[r2SCAN meta-GGA] MoP in P-6m2, #187, free-standing (10-10) slab, 1.68 nm thick,, 12 atomic layers, unlike faces with the top one P-terminated, 300 K, current along [0001], by projection on atomic spheres: proportion of the total ballistic conductance G_bal in atomic plane 1 from the top (a plane of phosphorus) = 4.0 %, proportion of the total ballistic conductance G_bal in atomic plane 2 from the top (a plane of molybdenum) = 25.1 %, proportion of the total ballistic conductance G_bal in atomic plane 3 from the top (a plane of phosphorus) = 1.4 %, proportion of the total ballistic conductance G_bal in atomic plane 4 from the top (a plane of molybdenum) = 13.5 %, proportion of the total ballistic conductance G_bal in atomic plane 5 from the top (a plane of phosphorus) = 1.3 %, proportion of the total ballistic conductance G_bal in atomic plane 6 from the top (a plane of molybdenum) = 12.5 %
[r2SCAN meta-GGA] Si2Ti in Fddd, #70, unsupported Ø 0.81 nm nanowire with [010] axial orientation, made, with a the shortest axis and c the longest, 30 atoms per repeat, as Ti10Si20, 300 K, current along the wire, by projection on atomic spheres (remark: partly reconstructed from the ideal cut; magnetic here, unlike the bulk, perhaps spuriously; functionals differ widely on its moments): proportion of the total ballistic conductance G_bal on atoms with reduced coordination = 87.0 %
[r2SCAN meta-GGA] CoSi2 in Fm-3m, free-standing 0.61 nm thick (111) film, 6 atomic layers, both faces Si-terminated and cut 0.77 Å above the next Co layer, with 8.2 H atoms/nm² adsorbed in an ordered layer on the top face, 300 K, current along [10-1], by projection on atomic spheres: G_ads/G_total (ballistic, adsorbed H) = 0.6 %, proportion of the total ballistic conductance G_bal in atomic plane 1 from the top (a plane of silicon) = 5.5 %, proportion of the total ballistic conductance G_bal in atomic plane 2 from the top (a plane of cobalt) = 27.1 %, proportion of the total ballistic conductance G_bal in atomic plane 3 from the top (a plane of silicon) = 4.6 %, proportion of the total ballistic conductance G_bal in atomic plane 4 from the top (a plane of silicon) = 6.7 %, proportion of the total ballistic conductance G_bal in atomic plane 5 from the top (a plane of cobalt) = 47.8 %
[r2SCAN meta-GGA] Ir in Fm-3m, #225, free-standing (111) slab, 3.11 nm thick,, 14 atomic layers, with 7.8 H atoms/nm² adsorbed in an ordered layer on the top face, 300 K, current along [10-1], by projection on atomic spheres: layer-resolved ballistic conductance fraction (layer 6 from the top) = 7.2 %, layer-resolved ballistic conductance fraction (layer 7 from the top) = 6.9 %, layer-resolved ballistic conductance fraction (layer 8 from the top) = 7.0 %, layer-resolved ballistic conductance fraction (layer 9 from the top) = 7.2 %, layer-resolved ballistic conductance fraction (layer 10 from the top) = 7.1 %, layer-resolved ballistic conductance fraction (layer 11 from the top) = 6.9 %